First-principles data

At the r²SCAN level, monoclinic Rh₄GeSb₃ (Pm) shows a colour CIELAB (L*) of 77, a colour CIELAB (a*) of -1, a colour CIELAB (b*) of 5 and a colour CIELAB (C*) of 5.

At the r²SCAN level, tetragonal La₂Ir₄AsP₃ (P4̄m2) shows a colour CIELAB (L*) of 73, a colour CIELAB (a*) of 0.00, a colour CIELAB (b*) of 5 and a colour CIELAB (C*) of 5.

At the r²SCAN level, tetragonal Hf₂NiPdCu₂In₂ (P4̄m2) shows a colour CIELAB (L*) of 71, a colour CIELAB (a*) of 5, a colour CIELAB (b*) of 5 and a colour CIELAB (C*) of 7.

According to r²SCAN, tetragonal HfZrCu₂Si₄ (P4mm) has a colour CIELAB (L*) of 77, a colour CIELAB (a*) of 1, a colour CIELAB (b*) of 2 and a colour CIELAB (C*) of 2.

At the r²SCAN+rVV10 level, monoclinic AuInSb₂ (P2/m) shows a colour CIELAB (L*) of 90, a colour CIELAB (a*) of 0.00, a colour CIELAB (b*) of 1 and a colour CIELAB (C*) of 1.

At the r²SCAN level, cubic TiNbVW (F4̄3m) shows a colour CIELAB (L*) of 79, a colour CIELAB (a*) of 0.00, a colour CIELAB (b*) of 2 and a colour CIELAB (C*) of 2.

At the r²SCAN+rVV10 level, cubic La₆YTe₈ (Fm3̄m) shows a colour CIELAB (L*) of 45, a colour CIELAB (a*) of 9, a colour CIELAB (b*) of -19 and a colour CIELAB (C*) of 21.

At the r²SCAN level, Mg4Ir2B3 (C2/m) shows a colour CIELAB (L*) of 66, a colour CIELAB (a*) of 5, a colour CIELAB (b*) of 3 and a colour CIELAB (C*) of 6.

At the r²SCAN level, orthorhombic Zr₄IrN₂ (Cmcm) shows a colour CIELAB (L*) of 76, a colour CIELAB (a*) of 2, a colour CIELAB (b*) of 9 and a colour CIELAB (C*) of 9.

According to r²SCAN, orthorhombic Ca₂LaIr₂ (Immm) has a colour CIELAB (L*) of 77, a colour CIELAB (a*) of -1, a colour CIELAB (b*) of 3 and a colour CIELAB (C*) of 3.

According to r²SCAN, Ac4AgO7 (C2/m) has a colour CIELAB (L*) of 44, a colour CIELAB (a*) of -5, a colour CIELAB (b*) of 2 and a colour CIELAB (C*) of 6.

At the r²SCAN level, hexagonal LaCuGa (P6₃/mmc) shows a colour CIELAB (L*) of 71, a colour CIELAB (a*) of 6, a colour CIELAB (b*) of 1 and a colour CIELAB (C*) of 6.

According to r²SCAN, orthorhombic Ba₂MgPt₂ (Ibam) has a colour CIELAB (L*) of 69, a colour CIELAB (a*) of 0.00, a colour CIELAB (b*) of -1 and a colour CIELAB (C*) of 1.

At the r²SCAN level, hexagonal Mg₂Ni₃Al (P6₃/mmc) shows a colour CIELAB (L*) of 80, a colour CIELAB (a*) of 2, a colour CIELAB (b*) of 13 and a colour CIELAB (C*) of 13.

According to r²SCAN, tetragonal Ba₂Al₄Ge₃Si (P4̄m2) has a colour CIELAB (L*) of 78, a colour CIELAB (a*) of 1, a colour CIELAB (b*) of -4 and a colour CIELAB (C*) of 4.

According to r²SCAN, hexagonal Zr₃IrAu₂Al₃ (P6̄2m) has a colour CIELAB (L*) of 76, a colour CIELAB (a*) of 0.00, a colour CIELAB (b*) of 1 and a colour CIELAB (C*) of 1.

At the r²SCAN level, monoclinic Au₂SbP₂ (C2/m) shows a colour CIELAB (L*) of 76, a colour CIELAB (a*) of 3, a colour CIELAB (b*) of 2 and a colour CIELAB (C*) of 3.

At the r²SCAN+U level, rhombohedral NiPtO₂ (R3̄m) shows a colour CIELAB (L*) of 71, a colour CIELAB (a*) of 2, a colour CIELAB (b*) of 20 and a colour CIELAB (C*) of 20.

According to r²SCAN, HfFeCo2B (P4/mmm) has a colour CIELAB (L*) of 77, a colour CIELAB (a*) of -2, a colour CIELAB (b*) of -3 and a colour CIELAB (C*) of 3.

According to r²SCAN, tetragonal FeCoPdPt (I4̄m2) has a colour CIELAB (L*) of 84, a colour CIELAB (a*) of -1, a colour CIELAB (b*) of 2 and a colour CIELAB (C*) of 2.

According to r²SCAN, tetragonal Mn₂CoB₂ (P4/mbm) has a colour CIELAB (L*) of 77, a colour CIELAB (a*) of 0.00, a colour CIELAB (b*) of 2 and a colour CIELAB (C*) of 2.

At the r²SCAN level, orthorhombic Ca₂Zn₅Ge₃ (Ibam) shows a colour CIELAB (L*) of 78, a colour CIELAB (a*) of -1, a colour CIELAB (b*) of -2 and a colour CIELAB (C*) of 2.

According to r²SCAN, Y5HfRh6 (Immm) has a colour CIELAB (L*) of 72, a colour CIELAB (a*) of 5, a colour CIELAB (b*) of 14 and a colour CIELAB (C*) of 15.

According to r²SCAN+rVV10, monoclinic CsBiN (C2/m) has a colour CIELAB (L*) of 59, a colour CIELAB (a*) of 2, a colour CIELAB (b*) of 3 and a colour CIELAB (C*) of 3.